Formula, Space group, Theory, Theoretical bandgap [eV]
KHI₂, C2/c, DD-r2SCANH, 6.0